DFT results

Calculations on an F atom (in F4Mo; bonded to Mo, and to Ga of the surface; F-Mo 1.99 Å, F-surface Ga 1.94 Å) of reacted MoF6 (split into F4Mo (on Ga and O) and 2 × F (on Ga)) on β-Ga2O3 (010) surface without adsorbates (surface coverage 0.73 nm⁻²) with r2SCAN ΔSCF on r2SCAN+rVV10 geometries (remark: not checked against measurements; the surface is metastable, as it has a lower form; other products may be lower) yield an initial-state part of the F 1s shift (relative to F bonded to Mo in gaseous MoF6) of -0.31 eV.
With LC-ωPBE-D3(BJ)/SMD//B3LYP-D4, we obtain for the aqueous cleavage of the Ga-O bond of Ga(OH)2(H2O)-OSn(OH)3 (a cluster model of an oxide of In, Ga, Zn or Sn, such as IGZO or ITO) by oxalic acid (3 additional explicit waters, etchant concentration 1 mol/L, via initial coordination of the entering group to the metal) (remark: this method missed its lab check; includes the metal's uptake of water; the metal may hold too few waters; forms with a further bridge, which can be much lower, were left out) a Gibbs energy of the product complex relative to the separated reactants (25 °C) of -116.4 kJ/mol.
Calculations on an O atom (bonded to 3 In and 2 Ga at 2.06 to 2.54 Å) in amorphous In-Ga oxide (In:Ga = 2:1) (defect-free, quenched sample 3) with LAK on r2SCAN geometries (remark: such values missed their lab check; a learned potential made the glass) yield a quadrupole coupling C_Q of ¹⁷O of -2.38 MHz.
Calculations on an O vacancy near the SiO2 interface on the polar faces of 4H-SiC (model 3) (a-SiO2, 0.8 Å from interface 1 with the Si-terminated (0001) face of 4H-SiC, 2-Si-bonded site) with HSE06 (remark: one site in one model; one charge is only metastable; this method missed its lab check; includes rebonding) yield a mass-weighted displacement ΔQ between the charge states (+2/0) of 8.1 amu^½ Å.